DFT results

Formula & System & Theory & Remark & Reaction energy of filling the O vacancy (negative if favourable) (from ½F2, charge 0 when empty and +1 when filled, Fermi level at the conduction band minimum) [eV] & Reaction energy of filling the O vacancy (negative if favourable) (from ½F2, charge +2 when empty and +1 when filled, Fermi level at the conduction band minimum) [eV] \\
\hline
one F atom replacing one O atom in a-InGaZnO4 at a reduced density of 4.75 g/cm³ & at an O site with original bond lengths of 1.86 and 1.89 Å (Ga–O) and 2.23 Å (In–O) & DFT-HSE06 & a learned potential made the glass; not checked against measurements; one site in one model & -4.47 & -4.96 \\